{"compound": "a shorted capacitor of tetragonal (P4mm) PbZr0.5Ti0.5O3 (001) between Cr(001) electrodes", "system": "17 cation planes thick, ending in PbO, ordered alloy, bcc Cr strained to fit the film, abrupt single-domain model, planes counted from the interface that the polarization points away from", "method": "r2SCAN+rVV10", "remark": "not checked against measurements", "out-of-plane polar cation-anion offset in cation plane 7 [Å]": 0.50, "out-of-plane polar cation-anion offset in cation plane 8 [Å]": 0.37, "out-of-plane polar cation-anion offset in cation plane 9 [Å]": 0.50, "out-of-plane polar cation-anion offset in cation plane 10 [Å]": 0.37, "out-of-plane polar cation-anion offset in cation plane 11 [Å]": 0.50, "out-of-plane polar cation-anion offset in cation plane 12 [Å]": 0.37}
{"compound": "a shorted capacitor of wurtzite Al0.67Sc0.33N (0001) on Mo(110) and under Ti-ended TiN(111)", "system": "8 cation planes thick, ordered alloy with zigzag chains of the rarer cation, bcc Mo and rock-salt TiN strained to fit the film, abrupt single-domain model, polarized away from the top interface, planes counted from the interface that the polarization points away from", "method": "r2SCAN+rVV10", "remark": "not checked against measurements; the top electrode is strained by up to 5.6%", "out-of-plane polar cation-anion offset in cation plane 7 [Å]": 0.53, "out-of-plane polar cation-anion offset in cation plane 8 [Å]": 0.56}
{"compound": "a shorted capacitor of tetragonal (P4mm) PbZr0.5Ti0.5O3 (001) between Rh(001) electrodes", "system": "17 cation planes thick, ending in (Zr,Ti)O2, ordered alloy, fcc Rh strained to fit the film, abrupt single-domain model, planes counted from the interface that the polarization points away from", "method": "r2SCAN+rVV10", "remark": "not checked against measurements; the electrode is strained by up to 6.0%", "out-of-plane polar cation-anion offset in cation plane 7 [Å]": 0.33, "out-of-plane polar cation-anion offset in cation plane 8 [Å]": 0.43, "out-of-plane polar cation-anion offset in cation plane 9 [Å]": 0.33, "out-of-plane polar cation-anion offset in cation plane 10 [Å]": 0.44, "out-of-plane polar cation-anion offset in cation plane 11 [Å]": 0.33, "out-of-plane polar cation-anion offset in cation plane 12 [Å]": 0.43}
{"compound": "short-circuited Ru(0001)/HfO₂(111)/Ru(0001) capacitor with a polar Pca2_1 film", "system": "8 cation planes thick, hcp Ru strained to fit the film, abrupt single-domain model, polarization counted from cubic fluorite, planes counted from the interface that the polarization points away from", "method": "r2SCAN+rVV10", "remark": "not checked against measurements", "out-of-plane polar cation-anion offset in cation plane 7 [Å]": 0.17, "out-of-plane polar cation-anion offset in cation plane 8 [Å]": 0.22}
{"compound": "MFM capacitor at V = 0 (film: Pca21 Hf₀.₅Zr₀.₅O₂ (001), both electrodes: TaN (111) with Ta termination)", "system": "8 cation planes thick, ordered alloy, rock-salt TaN strained to fit the film, abrupt single-domain model, polarization counted from cubic fluorite, with 1/2 O added and 1/2 H added for each outermost cation at its top interface, polarized away from the top interface, planes counted from the interface that the polarization points away from", "method": "r2SCAN+rVV10", "remark": "not checked against measurements; an electrode reconstructed", "out-of-plane polar cation-anion offset in cation plane 7 [Å]": 0.35}
{"compound": "w-Al₀.₈₆B₀.₁₄N(0001) capacitor (Cu(111) electrodes, shorted, V = 0)", "system": "thickness 8 cation layers, zigzag-chain ordering of the minority cation, fcc-Cu strained to the film's in-plane lattice, single domain, abrupt interfaces, P pointing from the first layer to the last", "method": "r2SCAN+rVV10", "remark": "not checked against measurements; the electrode is strained by up to 6.1%", "out-of-plane polar cation-anion offset in cation plane 7 [Å]": 0.55, "out-of-plane polar cation-anion offset in cation plane 8 [Å]": 0.59}